We ran Meep, on r2SCAN+U with the gap of HSE06 on gadolinium copper oxide (Gd<sub>3</sub>CuO<sub>6</sub>) in P-1 and found that its wire grid's extinction ratio at 365 nm is 9.6 dB and its wire grid's transmittance at 365 nm is 76 %.

We ran an index that was given by hand on strontium rhodium germanide (SrRh<sub>2</sub>Ge<sub>2</sub>) in I4/mmm (gap: HSE06, wavelength: 365, period: 100, width: 30, height: 150) (remark: with an index that was given by hand) and found that its wire grid's extinction ratio at 365 nm is 24.6 dB, its wire grid's transmittance at 365 nm is 67 %, its film's refractive index n at 365 nm is 1.72 and its film's extinction coefficient k at 365 nm is 2.82.

When Dy5AuTl4 in P4/mmm is calculated with Meep, on r2SCAN, the wire grid's extinction ratio at 365 nm is 23.2 dB and the wire grid's transmittance at 365 nm is 66 %.